Computed values

## HgAuY₄ [P4/mmm], in the Y₄AuZn lattice
DFT (PBEsol) results
average nearest-neighbor distance ⟨dNN⟩: 3.085 Å
mean distance between the mercury site and the 8 closest atoms: 3.141 Å

## tetragonal plumbous oxide, shear strain of +6.75% between the [100] and [001] directions
r2SCAN+rVV10 results
average nearest-neighbor distance ⟨dNN⟩: 2.307 Å
shortest O–neighbor distance in the first coordination shell: 2.307 Å
longest O bond length in the first coordination shell: 2.322 Å

## ZnO [R3m], -3% biaxial strain in the (10-10) plane, other dimensions held
hybrid DFT (HSE06) results
average nearest-neighbor distance ⟨dNN⟩: 1.943 Å
shortest Zn–neighbor distance in the first coordination shell: 1.942 Å
longest Zn bond length in the first coordination shell: 1.952 Å

## Ti₄O₄TeS₃ [I4mm], in the Zr₄O₄TeS₃ lattice
r2SCAN+D3(BJ) results
average nearest-neighbor distance ⟨dNN⟩: 2.317 Å
mean distance between the titanium site and the 4 closest atoms: 2.065 Å

## PbCdSeTe [P4/nmm], in the CdHgSeTe lattice
DFT (r2SCAN) results
average nearest-neighbor distance ⟨dNN⟩: 2.821 Å
mean distance between the lead site and the 6 closest atoms: 3.137 Å

## AuAgNa₂Se₂ [P-6m2], in the Na₂AgAuTe₂ lattice
DFT (r2SCAN) results
average nearest-neighbor distance ⟨dNN⟩: 2.950 Å
mean distance between the selenium site and the 3 closest atoms: 2.715 Å

## Nb5MoSi2 [P-4m2], on the lattice of V5MoSi2
DFT (PBEsol) results
average nearest-neighbor distance ⟨dNN⟩: 2.408 Å
mean distance between the niobium site and the 14 closest atoms: 2.731 Å

## Ag4In3Sn3 [P2/c], on the lattice of Ni4In3Sn3
DFT (r2SCAN) results
average nearest-neighbor distance ⟨dNN⟩: 2.597 Å
mean distance between the silver site and the 11 closest atoms: 2.825 Å

## Cs2HI [P4/mbm], +1% biaxial strain in the (001) plane, other dimensions held
DFT (r2SCAN) results
average nearest-neighbor distance ⟨dNN⟩: 3.322 Å
shortest H–neighbor distance in the first coordination shell: 3.106 Å
longest H bond length in the first coordination shell: 3.106 Å

## Ca2In6SiGe [Amm2]
DFT (r2SCAN) results
average nearest-neighbor distance ⟨dNN⟩: 2.863 Å
lattice parameter along the a axis: 6.967 Å
length of lattice vector b: 6.852 Å
c: 11.08 Å
mean radius of the first coordination shell around the indium site: 2.855 Å

## Sn₈S₃Se₄Te [P4/mmm], in the Pb₈S₃Se₄Te lattice
DFT (r2SCAN) results
average nearest-neighbor distance ⟨dNN⟩: 2.898 Å
mean distance between the tin site and the 6 closest atoms: 3.080 Å

## Pb₆S₂SeTe₃ [Pmmm], under biaxial strain of +1.5% in the (001) plane, other dimensions fixed
hybrid DFT (HSE06) results
average nearest-neighbor distance ⟨dNN⟩: 3.158 Å
shortest Pb–neighbor distance in the first coordination shell: 3.129 Å
longest Pb bond length in the first coordination shell: 3.239 Å

## Cu₄CdCaO₆ [Pmm2], under biaxial strain of +1% in the (001) plane, other dimensions fixed
DFT (r2SCAN) results
average nearest-neighbor distance ⟨dNN⟩: 1.943 Å
shortest O–neighbor distance in the first coordination shell: 1.869 Å
longest O bond length in the first coordination shell: 2.040 Å

## GaMnCu₂ [Fm-3m], tetrahedral spin order
DFT (PBEsol) results
average nearest-neighbor distance ⟨dNN⟩: 2.533 Å

## Ti3AlC2 [P63/mmc], +1.5% shear strain between [1-100] and [0001]
DFT (r2SCAN) results
average nearest-neighbor distance ⟨dNN⟩: 2.221 Å
shortest Al–neighbor distance in the first coordination shell: 2.865 Å
longest Al bond length in the first coordination shell: 3.069 Å

## PtNiPd₂Ge₂ [P-4m2], in the Pd₂CoNiGe₂ lattice
DFT (r2SCAN) results
average nearest-neighbor distance ⟨dNN⟩: 2.376 Å
mean distance between the platinum site and the 8 closest atoms: 2.479 Å

## cubic Laves phase Co₂Zr, under biaxial strain of +1.5% in the (001) plane, other dimensions fixed
DFT (r2SCAN) results
average nearest-neighbor distance ⟨dNN⟩: 2.572 Å
shortest Co–neighbor distance in the first coordination shell: 2.437 Å
longest Co bond length in the first coordination shell: 2.455 Å

## Pb2Si5C [P3m1], on the lattice of Sn2Si5C
DFT (r2SCAN) results
average nearest-neighbor distance ⟨dNN⟩: 2.256 Å
mean distance between the lead site and the 4 closest atoms: 2.559 Å

## alpha-molybdenum(IV) chloride, in the NbCl₄ lattice
r2SCAN+rVV10 results
remark: doubtful: the cells may be in different spin or electronic states, so their differences needn't come from the stated change
average nearest-neighbor distance ⟨dNN⟩: 2.354 Å
mean distance between the molybdenum site and the 6 closest atoms: 2.394 Å

## SnNi₂Sb [P-6m2], under biaxial strain of +2.25% in the (11-20) plane, other dimensions fixed
DFT (r2SCAN) results
average nearest-neighbor distance ⟨dNN⟩: 2.595 Å
shortest Sb–neighbor distance in the first coordination shell: 2.626 Å
longest Sb bond length in the first coordination shell: 2.638 Å

## TaMnIr6 [P4/mmm]
DFT (r2SCAN) results
remark: doubtful
average nearest-neighbor distance ⟨dNN⟩: 2.723 Å

## BaVNiAs2 [I-4m2], spins 120° spiral
DFT (PBEsol) results
average nearest-neighbor distance ⟨dNN⟩: 2.593 Å

## CuCsAs [C2/m], -1.5% biaxial strain parallel to (100)
DFT (r2SCAN) results
remark: doubtful: the k-mesh, or the interpolation on it, may be too coarse
average nearest-neighbor distance ⟨dNN⟩: 2.714 Å
shortest Cu–neighbor distance in the first coordination shell: 2.306 Å
longest Cu bond length in the first coordination shell: 2.488 Å

## CoV₇ [Pm-3], in the Ta₇Co lattice
DFT (r2SCAN) results
average nearest-neighbor distance ⟨dNN⟩: 2.661 Å
mean radius of the first coordination shell around the vanadium site: 2.993 Å

## Mn₂La₂O₅ [Pbam], shear strain of +4.5% between the [001] and [010] directions
DFT (r2SCAN) results
average nearest-neighbor distance ⟨dNN⟩: 2.078 Å
shortest O–neighbor distance in the first coordination shell: 1.960 Å
longest O bond length in the first coordination shell: 2.003 Å

## CdHgSe2 [P4/mmm], on the lattice of CdHgS2
DFT (r2SCAN) results
average nearest-neighbor distance ⟨dNN⟩: 2.748 Å
mean distance between the selenium site and the 6 closest atoms: 2.749 Å

## Mn₂Ge [P6₃/mmc], under biaxial strain of +2.25% in the (0001) plane, other dimensions fixed
DFT (PBEsol) results
average nearest-neighbor distance ⟨dNN⟩: 2.448 Å
shortest Mn–neighbor distance in the first coordination shell: 2.427 Å
longest Mn bond length in the first coordination shell: 2.728 Å

## ZnAg₂La₄Mg [R-3m], uniaxial strain ∥ [0001]: +1%, transverse dimensions constant
DFT (r2SCAN) results
average nearest-neighbor distance ⟨dNN⟩: 3.218 Å
shortest Mg–neighbor distance in the first coordination shell: 3.410 Å
longest Mg bond length in the first coordination shell: 3.682 Å

## C₅F₂BrI₂N [P2₁/c], in the C₅H₂BrI₂N lattice
rVV10 results
average nearest-neighbor distance ⟨dNN⟩: 1.542 Å
mean radius of the first coordination shell around the fluorine site: 1.348 Å

## Ba2BiAsO6 [R-3], on the lattice of Ba2BiSbO6
DFT (PBEsol) results
remark: doubtful
average nearest-neighbor distance ⟨dNN⟩: 2.159 Å

## TiPd₃TeSe₇ [Cm], in the Pt₃TiTeSe₇ lattice
r2SCAN+D3(BJ) results
average nearest-neighbor distance ⟨dNN⟩: 2.497 Å
mean distance between the palladium site and the 6 closest atoms: 2.547 Å

## PbSrGeSe₄ [Ama2], shear strain of +2.4% between the [100] and [010] directions
DFT (r2SCAN) results
average nearest-neighbor distance ⟨dNN⟩: 2.547 Å
shortest Se–neighbor distance in the first coordination shell: 2.364 Å
longest Se bond length in the first coordination shell: 2.377 Å